First-principles data

monoclinic Cd3Ca2Se4Te [Cm, #8], +0.75% uniaxial strain along [100] / DFT-LDA / calculated minimum vertical band gap: 1.135 eV
monoclinic Pt2Na2P2SO7 [Cm, #8] / WC (remark: doubtful) / conduction-band effective mass: 1.06 m_e
cubic Ni3RuSi8 [Pm-3m, #221], +0.8% biaxial strain in the (001) plane / r2SCAN meta-GGA / calculated density: 5.146 g cm⁻³ / average nearest-neighbor distance: 2.350 Å / d_min(Ru–first shell): 2.405 Å / maximum first-shell bond length around ruthenium: 2.405 Å / lattice strain Δd/d0 of the (001) planes: -1.142 %
GaAsO4 [Cmmm] / r2SCAN meta-GGA / hole conductivity effective mass (directional harmonic mean): 1.339 m_e